Computed values

With r2SCAN meta-GGA, we obtain for the Cu_Zn-V_Zn complex in O1 Zn1 (μ_tot(q = 0) = 3 μB, μ_tot(q = -1) = 2 μB) a generalised configuration coordinate offset ΔQ between the 0 and -1 charge states of 0.87 amu^½ Å and a largest atom displacement on changing charge state, 0/-1 of 0.08 angstrom.
With r2SCAN with half a core hole, we obtain for an O atom (neighbours Ga at 1.84 Å (which has 4 O), Ga at 1.84 Å (4 O), Ga at 1.90 Å (4 O)) in Ga2O3 in the amorphous phase (1 eV broadening applied, energies calibrated with the experimental ZnO peak, for defect-free quenched realization 6 after reorganising to a lower-energy structure) (remark: not checked against measurements; a learned potential made the glass) a σ_peak of the O K-edge absorption (single peak) of 1.65 Mb.
Calculations on a single Os atom adsorbed on monolayer 1T-ZrS2 with r2SCAN+rVV10 yield a closest S separation at the diffusion saddle point (lowest-barrier hop) of 2.26 angstrom, a height above the topmost atom of the clean surface at the saddle point of the lowest-barrier hop of 0.10 angstrom, a QTAIM (Bader) charge at the saddle point of the lowest-barrier hop of 0.03 e and a magnitude of the adatom's Hirshfeld magnetic moment (spin only) at the easiest hop's transition state of 0.00 μB.
Calculations on Pt on Si's site next to interstitial F in diamond cubic Si (Fd-3m) (net spin 0 μB at charge +1 and 1 μB at charge 0, in a metastable form at charge +1) with HSE06 + one-dimensional multiphonon theory (remark: from an extrapolated curve; other routes probably dominate; such values missed their lab check badly, and real capture can be far faster) yield a hole capture cross section by direct multiphonon emission at 150 K for the defect in charge state 0 of 9.5e-23 cm², a hole capture cross section by direct multiphonon emission at 450 K for the defect in charge state 0 of 6.5e-19 cm², a hole capture coefficient Cp at 300 K by direct multiphonon capture, initial charge state 0 of 3.6e-13 cm³/s and a local Arrhenius activation energy of the cross-section for capturing a hole at charge 0, near 300 K of 0.22 eV.
With RPBE + transition-state theory with a kT/h prefactor, we obtain for an O vacancy near the HfO2/SiO2/Si0.5Ge0.5(001) interface (Si0.5Ge0.5 strained to Si) (0.7 Å into the amorphous SiO2 from interface 1, the upper (001) face of Si0.5Ge0.5 against SiO2, total charge 0, reaction: Si-Si + H2O → Si-OH + H-Si) (remark: one path at one site in one model; not checked against measurements) a base-10 logarithm of the zero-point-corrected forward rate in s⁻¹ at 125 °C of 5.7, a base-10 logarithm of the zero-point-corrected forward rate in s⁻¹ at 400 °C of 8.9, a log10 of the ZPE-corrected reverse rate constant in s⁻¹ at 125 °C of -10.0 and a log10 of the ZPE-corrected reverse rate constant in s⁻¹ at 400 °C of -0.4.
With RPBE ΔSCF on r2SCAN+rVV10 geometries, we obtain for a Mo atom (in C6MoO5; bonded to 6 C) of reacted Mo(CO)6 (split into C6MoO5 (on Al) and O (on Al)) on pristine Al(111) (coverage 0.91 × 10¹⁴ cm⁻²) (remark: its lab check passed, but had no case like this; its calibration, in a metal, may not carry over; other products may be lower; less sure for a transition metal in a compound) a Mo 3d5/2 BE (vs. EF, one-point calibration to experiment) of 227.99 eV.
With r2SCAN meta-GGA, we obtain for rock salt Zn0.67Mg0.33O with S on 2.08% of the anion sites (relaxed lattice parameters and positions (zero stress), one Zn32Mg16O47S SQS, no configurational averaging) (remark: not checked against measurements) an a of 4.268 angstrom.
Calculations on BP (F-43m) with O on 1.56% of the P sites (6.7×10²⁰ cm⁻³) (periodic array of neutral dopants, at the undoped r2SCAN lattice, site symmetry 3m, no spin-orbit coupling) with TASK on r2SCAN geometries (remark: not checked against measurements) yield a doping-induced shift of the lowest level of the split valence band edge (majority spin) of -0.141 eV, a share of the majority-spin VBM spectral weight carried by the lowest split level of 22 %, an energy shift on doping of the second-lowest component of the split valence band maximum in the majority-spin channel of -0.069 eV, a share of the valence-band-edge spectral weight in its second-lowest split component (majority spin) of 64 %, a change in energy on doping of the third-lowest level split from the valence band edge, majority spin of 0.343 eV and a majority-spin spectral weight of the third-lowest split valence-band-edge level of 10 %.
With r2SCAN meta-GGA, we obtain for the nearest metal to an H on metal at an O vacancy holding one H (charge -1; with two electrons trapped on metals) in amorphous oxide with a metal composition of In:Ga:Zn = 1:1:2 (remark: such values missed their lab check; a learned potential made the glass; most sites may ionize in a larger cell; some sites include a lasting rearrangement of the glass; most sites are probably less stable than at charge +1) an average absolute value of e²qQ/h (C_Q) for ⁷¹Ga at 10 such sites occupied by gallium of 15.6 MHz, a min abs(C_Q) of ⁷¹Ga for 10 sites with Ga as that atom of 3.8 MHz, a greatest absolute value of e²qQ/h (C_Q) for ⁷¹Ga among 10 such sites occupied by gallium of 29.2 MHz and a 1σ spread in the absolute ⁷¹Ga quadrupole coupling constant C_Q across 10 sites where the atom is Ga of 7.2 MHz.
Calculations on gaseous RhF6 (name: rhodium hexafluoride) with binary-encounter-Bethe (BEB) theory on G0W0 levels//ωB97X-D3(BJ) (remark: not checked against measurements) yield a maximum total ionisation cross section by electron impact of 11.6 Å² and an electron energy at the ionization cross section maximum of 118 eV.
Calculations on the (100) surface of KTaO3 (Pm-3m) (cubic perovskite structure, 16.0 Å slab, relaxed in the 1×1 cell, cut between atomic planes 2.00 Å apart, with K and O outermost on one side and Ta and O on the other) with r2SCAN meta-GGA (remark: may depend on the slab's thickness) yield an electron work function (on the side cut with K and O outermost) of 4.59 eV and an electron work function (on the side cut with Ta and O outermost) of 3.27 eV.
Calculations on atomic P adlayer on Al/Ru-terminated RuAl(110) (slab area 1.01 × 10⁻¹⁴ cm² per cell) with rev-vdW-DF2 (remark: not checked against measurements; at best metastable in rev-vdW-DF2; a forced packing, past saturation) yield an E_form per adsorbate (mean, 17.8 nm⁻², reference states PH3(g), H2(g)) of -0.69 eV.
Calculations on the reaction 1/3 [CuCl]3(g) + 1/4 Si2H6(g) → Cu(s) + 1/2 SiCl2(g) + 3/4 H2(g) with ωB97M(2) with measured sublimation enthalpies (remark: the same calculation in ωB97M-V missed its lab check) yield a ΔrH(298 K) of 0.05 eV.
Calculations on the band of the symmetric Co-Cl stretch of Cl bonded to three Co (mixed with the motion of the slab's own bonds; one mode per cell) at the reacting site after the step HfCl4 → HfCl3* + Cl* on bare Co(0001) (0.8 nm² cell) with r2SCAN+rVV10 (remark: the product may have lower forms) yield an average bond length for the stretching mode of 2.330 angstrom, a Cartesian force constant of the bonded pair projected onto the bond axis of 3.7 eV/Å² and a participation of the named motion in the band of 69 %.
With r2SCAN on HSE06 geometries, we obtain for the Zn_Ga-V_As complex in As1 Ga1 (charge +1, spin 1/2, about Cs symmetry, nucleus: As with 4 Ga at 2.45 to 2.47 Å, 2.46 Å from the atom with the most spin, mean of 2 alike) (remark: this charge is never the stable one; the isotropic part lacks core polarization; in a test radical the isotropic part was over 25% off the all-electron value) a Fermi contact hyperfine constant of ⁷⁵As of 34.9 MHz and a b(⁷⁵As) (anisotropic hf term, A∥ = a + 2b) of 13.0 MHz.
Calculations on an interstitial Ir atom in a-SiOₓ (x = 1.5) (total charge +2, EF halfway between the band edges, sample mean over cells with the metal at each cell's lowest-energy site) with HSE06 on r2SCAN geometries (remark: not checked against measurements; the glass is a bond-switching model; the glass settled further in some cells) yield an E_sol (ref. free Ir atom) of -2.37 eV.
With rev-vdW-DF2, we obtain for N2H4 adsorbed on Rh(111) precovered with 1.9 (EtCp) per nm² (1.57 nm² cell) (remark: this method missed its lab check on clean surfaces; the clean surface's cell may differ in width) an adsorption energy difference from the bare surface (positive if weaker) of 0.45 eV.
With r2SCAN meta-GGA, we obtain for an In atom (neighbours O at 2.07, 2.11 and 2.12 Å; nearest metal Ga at 2.96 Å; 1.72 Å from the defect) with the most spin in its sphere at an O vacancy with one H 4.1 Å away (charge 0; as H on metal; the missing O was bonded to 1 In and 2 Ga; the metals nearest to the vacant site are In at 1.7 Å, Ga at 2.3 Å, Zn at 2.3 Å, Zn at 3.8 Å and Ga at 3.8 Å) in low-density amorphous InGaZnO4 (4.75 g/cm³) (remark: a learned potential made the glass; this form is never the stable one in HSE06) an atomic s spin population ρs in the PAW sphere of 0.172 electrons, a p component of the local spin magnetization in the PAW sphere of 0.097 electrons and a d-projected spin population within the atomic PAW sphere of 0.000 electrons.
Calculations on As_Ga near the Al2O3/cation-terminated In0.5Ga0.5As(001) interface (9.3 Å into the In0.5Ga0.5As from interface 2, the lower cation-terminated (001) face of In0.5Ga0.5As against Al2O3, at a site bonded to 4 As) with HSE06 hybrid DFT (remark: one site in one model; this method missed its lab check) yield a trap energy ET − Ev in In0.5Ga0.5As band-edge reference, vertical transition +1 → 0 of 0.60 eV, a structural relaxation energy after vertical charging, q = +1 to q = 0 of 0.15 eV, a trap energy ET − Ev in In0.5Ga0.5As band-edge reference, vertical transition 0 → +1 of 0.30 eV, a structural relaxation energy after vertical charging, q = 0 to q = +1 of 0.15 eV and a mass-weighted structural difference between the equilibrium geometries in charge states +1 and 0 of 2.6 amu^½ Å.
Calculations on an N atom (bonded to 2 C and Hf; one of 2 alike) of intact adsorbed Hf(NEtMe)4 on clean C54-TiSi2(001) (coverage 0.64 × 10¹⁴ cm⁻²) with r2SCAN ΔSCF on r2SCAN+rVV10 geometries (remark: its lab check passed, but had no case like this; the thin slab distorts; the surface is metastable, as it has a lower form; the hole is probably overscreened in this small cell; a charge-transfer final state, so the main line may lie higher) yield a N 1s BE (vs. EF, one-point calibration to experiment) of 398.24 eV.
With r2SCAN ΔSCF, we obtain for a metal with a share of the trapped electrons at an O vacancy holding one H (charge -1; with two electrons trapped on metals) in amorphous gallium-zinc oxide (2:1 Ga:Zn) (remark: not checked against measurements; a learned potential made the glass; without the cell's charged background, about 0.2 eV higher per unit of positive charge; some sites may ionize in a larger cell; some sites include a lasting rearrangement of the glass) a mean Zn 2p core-level binding-energy shift over 11 Zn sites (relative to the Zn mean in the defect-free film) of -0.10 eV, a min. ΔBE(Zn 2p) (11 Zn sites, vs. mean Zn BE of the defect-free film) of -0.66 eV and an Eb(Zn 2p, highest of 11 Zn sites) − Eb(Zn 2p, defect-free film mean) of 0.32 eV.
With r2SCAN meta-GGA, we obtain for the Y_Zr-V_O complex in zircon-type ZrSiO4 (energetically preferred configuration in each charge state) (remark: not checked against measurements) a charge-state -1 relaxation volume, Fermi level pinned to the valence band edge of 4.2 Å^3, a relaxation volume in charge state -1 with the Fermi level at the conduction band minimum of -0.2 Å^3, a strain derivative of the defect formation energy, dE_f/dε, for biaxial tension in the (001) plane, q = -1, EF at the VBM of -76 meV/%, a strain derivative of the defect formation energy for uniaxial stress along [100] (tensile strain positive), charge state -1, EF at the VBM, minimum over defect orientations of -51 meV/% and a strain coefficient of the formation energy (tension positive) for uniaxial loading along [100] with free lateral relaxation, most positive over orientations, charge -1, Fermi level at EV of -22 meV/%.
With HSE06 hybrid DFT, we obtain for C on O's site next to a vacancy of O in HfO2 (Pca21) (charge +3, spin 1/2, on the O site with 3 Hf at a mean 2.10 Å and the O site with 4 Hf at a mean 2.18 Å, about C1 symmetry, nucleus: Hf with 6 O at 2.03 to 2.22 Å and 1 C at 2.32 Å, 2.32 Å from the atom with the most spin) (remark: the electron may be partly the host's own) an atomic spin population (Voronoi partitioning) of 0.017 electrons, an integrated p spin density inside the atomic PAW sphere of 0.001 electrons and a d-orbital spin population in the atom's PAW sphere of 0.015 electrons.
With ωB97M-V with measured sublimation enthalpies and rev-vdW-DF2's formation energy of the solid, we obtain for the reaction TiCpCl3(g) + 2 SiHCl3(g) + 2 H2(g) → TiSi(s) + SiCl4(g) + CpH(g) + 5 HCl(g) (remark: this method missed its lab check) a ΔrH(298 K) of 3.90 eV.
Calculations on an O atom (neighbours Ga at 1.85 Å (which has 4 O), Zn at 2.06 Å (3 O), In at 2.12 Å (5 O), Zn at 2.16 Å (4 O); 2.47 Å from the defect) at an O vacancy (charge 0; the missing O was bonded to 1 Ga and 2 Zn; nearest metals Ga at 1.4 Å, Zn at 1.5 Å, Zn at 2.1 Å, Zn at 3.1 Å and In at 3.5 Å) in amorphous oxide with a metal composition of In:Ga:Zn = 2:1:3 (1 eV broadening applied, energy calibrant: measured ZnO peak) with LAK with a full core hole on r2SCAN geometries (remark: such values missed their lab check; a learned potential made the glass) yield an oxygen K-edge XAS onset (0.25 Mb cross-section threshold) of 531.82 eV, an O K-edge XAS intensity-weighted average energy (IWAE, 528–548 eV) of 538.65 eV, an O K-edge NEXAFS peak position (1st of 3) of 534.8 eV, an energy position of oxygen K-edge XANES peak 2 of 3 of 537.5 eV and an O K-edge XAS peak energy E_peak (3rd of 3) of 540.7 eV.
Calculations on a Si dangling bond (backed by three Si) near the interface of HfO2 on Si(001) (0.7 Å into the Si from interface 2, the lower (001) face of Si against HfO2, total charge -1, reaction: Si-H → H in one of that atom's back bonds) with HSE06 hybrid DFT (remark: one path at one site in one model; a carrier stays in the bands, so the reacting atoms have another charge; this method missed its lab check) yield a forward activation energy of 1.50 eV, a reverse reaction barrier of 0.58 eV and a reaction energy, ΔE of 0.92 eV.
With harmonic transition-state theory on rev-vdW-DF2, we obtain for the reaction AlH3(N(CH3)3)* → AlH3* + N(CH3)3* on Al-terminated γ-TiAl(110) precovered with 3.7 CH3CH(CH3)O per nm² (slab area 1.37 × 10⁻¹⁴ cm² per cell) (remark: this method missed its lab check on clean surfaces' barriers; the layer rearranges into a higher form than its reference, and a lower one may exist; it may split as it lands; the search may have missed a lower arrangement of the layer; the barrier may be far too high, as the top wasn't joined to the reactant; no saddle, as the path falls straight to the products; may be too fast, as any rise to the separated fragments isn't counted) a log10 of the forward rate coefficient in s⁻¹ at 200 °C of 6.3, a log10 of the forward rate coefficient in s⁻¹ at 300 °C of 7.7 and a log10 of the forward rate coefficient in s⁻¹ at 400 °C of 8.6.
With CCSD(T)//ωB97X-D3(BJ), we obtain for the gas-phase dissociative electron attachment e⁻ + Mo(NtBu)(OH) → Mo(OH) + NtBu⁻ (remark: not checked against measurements; some of this molecule's thresholds have a large triples correction) an Eth (thermochemical, 0 K) of 4.87 eV.
Calculations on an I atom (bonded to In; accepting an H bond from O; one of 3 alike) of intact adsorbed InI3 on α-cristobalite SiO2 (101) with silanol number αOH = 4.9 nm⁻² (single silanols) (coverage 0.61 × 10¹⁴ cm⁻²) with HSE06 ΔSCF on r2SCAN+rVV10 geometries (remark: its lab check passed, but had no case like this) yield an I 3d5/2 core ionization energy (relative to the vacuum level of the surface with no adsorbate, calibrated using one experimental peak) of 625.53 eV.
Calculations on gaseous Y(OMe)3 (name: trimethoxoyttrium) with G0W0@ωB97X-D3(BJ)//ωB97X-D3(BJ) (remark: not checked against measurements) yield a binding energy of occupied level 7, counted from the highest, with levels of like energy grouped of 28.7 eV, a binding energy of occupied level 8, counted from the highest, with levels of like energy grouped of 29.5 eV, a binding energy of occupied level 9, counted from the highest, with levels of like energy grouped of 32.2 eV and a binding energy of occupied level 10, counted from the highest, with levels of like energy grouped of 32.6 eV.
With DD-PBE0 on HSE06 geometries, we obtain for the Si_Y-V_O complex in cubic Y2O3 (charge 0, spin 1/2, on the Y site with 6 O at a mean 2.28 Å, about C1 symmetry, nucleus: Si with 2 O at 1.68 to 1.69 Å, part of the defect and with the most spin) (remark: this charge is never the stable one; the isotropic part lacks core polarization) a ²⁹Si isotropic hf coupling (Axx + Ayy + Azz)/3 of 30.5 MHz and a ²⁹Si anisotropic hyperfine parameter b (with A∥ = a + 2b) of -47.5 MHz.
Calculations on outward diffusion of B at the stepped Ru(10-15) surface (1.0 B atoms/nm², from its most stable site up to 2.15 Å deep to that on the surface) with rev-vdW-DF2 (remark: not checked against measurements; the highest saddle may be that of a move along the surface; the saddle leads to a state with a displaced host atom) yield an overall classical barrier height (ZPE excluded) of 0.83 eV, a ZPE correction to the activation energy of -0.03 eV and a rate prefactor ν at 300 °C of 9.4e+12 s⁻¹.